TaRh2Zn (I4/mmm, No. 139), (100) slab, 6.1 Å film by r2SCAN+SOC -> E_surf 2.56 J/m²
MgLa2O4 (Cmce, No. 64), (110) slab, 10.0 Å film by HSE06 -> E_surf 1.27 J/m²
Si2CGe (Fmm2, No. 42), (110) slab, 13.0 Å film by r2SCAN -> E_surf 1.15 J/m²
LaNi2Zn5 (Immm), (010) surface, 3.6 Å film by PBEsol -> E_surf 1.30 J/m²
MgCu2SiSSe3 (Cm), (010) surface, 7.9 Å film by r2SCAN -> E_surf 0.59 J/m²
InAlP2 (I-42d, No. 122), (110) slab, 6.0 Å film by PET-MAD-S 1.6 (machine-learned potential) -> E_surf 0.91 J/m²
Ir4Zn5 (I4/mmm, No. 139), (110) slab, 22.5 Å film by HSE06 (remark: doubtful: it includes the strain energy of another functional's geometry) -> E_surf 2.41 J/m²
Ag (elemental silver), (311) slab, 12.2 Å film by HSE06 (remark: doubtful: it includes the strain energy of another functional's geometry) -> E_surf 0.87 J/m²; vs measured: Ag (Fm-3m): mean surface energy 1.14 J/m²
MoP (molybdenum phosphide) (I41md, No. 109), (110) slab, 6.8 Å film by PET-MAD-S 1.6 (machine-learned potential) -> E_surf 1.98 J/m²
VCr2Mn (F-43m, No. 216), (110) slab, 10.0 Å film by r2SCAN (remark: doubtful: the run may have ended in a false, metastable or unconverged electronic or spin state) -> E_surf 3.19 J/m²
Au2Cu3In (P-62m, No. 189), (10-10) slab, 8.5 Å film by optPBE-vdW (remark: doubtful: it includes the strain energy of another functional's geometry) -> E_surf 0.99 J/m²
V5Cr4Ni (P4/mmm), (101) surface, 8.5 Å film by HSE06 (remark: doubtful: it includes the strain energy of another functional's geometry) -> E_surf 3.15 J/m²
D022 MoNi3, (100) slab, 7.1 Å film by PBEsol -> E_surf 2.90 J/m²
RhSb2 (rhodium diantimonide) (P21/c, No. 14), (001) slab, 12.0 Å film by vdW-DF3-opt2 (remark: doubtful: it includes the strain energy of another functional's geometry) -> E_surf 1.06 J/m²
Cu2CdSiSSe3 (Cm, No. 8), (010) slab, 4.0 Å film by HSE06 -> E_surf 0.37 J/m²
Na2US3 (C2/m, No. 12), (010) slab, 11.9 Å film by r2SCAN (remark: doubtful: it includes the strain energy of another functional's geometry) -> E_surf 1.07 J/m²
Sr2Ag (I4/mcm, No. 140), (101) slab, 10.5 Å film by PET-MAD-S 1.6 (machine-learned potential) -> E_surf 0.45 J/m²
NiAg2Al4 (I4mm, No. 107), (100) slab, 4.3 Å film by HSEsol (remark: doubtful: it includes the strain energy of another functional's geometry) -> E_surf 1.42 J/m²
Hf4VN4 (I4/m, No. 87), (110) slab, 19.5 Å film by r2SCAN -> E_surf 2.89 J/m²
CrMn2Ni (P4/mmm, No. 123), (110) slab, 8.2 Å film by PET-OMat-S (machine-learned potential) -> E_surf 2.03 J/m²
ScZr2Co (Pnma), (100) surface, 6.2 Å film by r2SCAN -> E_surf 1.84 J/m²
IrNi4 (I4/m, No. 87), (110) slab, 11.9 Å film by r2SCAN (remark: doubtful: it includes the strain energy of another functional's geometry) -> E_surf 2.54 J/m²
Al4PAsSb2 (P3m1, No. 156), (11-20) slab, 8.3 Å film by optB88-vdW (remark: doubtful: it includes the strain energy of another functional's geometry) -> E_surf 0.62 J/m²
CaScZnGa (F-43m, No. 216), (110) slab, 12.2 Å film by r2SCAN+SOC (remark: doubtful: it includes the strain energy of another functional's geometry) -> E_surf 0.91 J/m²